Calculations on Si substituting for Al in Ti3Co4Al (P4/mmm) (1 in 4) with r²SCAN yield a density of states within about 0.4 eV of the Fermi energy of 0.406 states/eV per atom, a spin polarisation near the Fermi level of 81.05 %, a total spin moment ms of the cell of 12.75 μB and a largest on-site spin moment of 1.234 μB.
With HSE, we obtain for Pt3Y8PSe4 (R-3m) a density of states within about 0.4 eV of the Fermi energy of 0.528 states/eV per atom.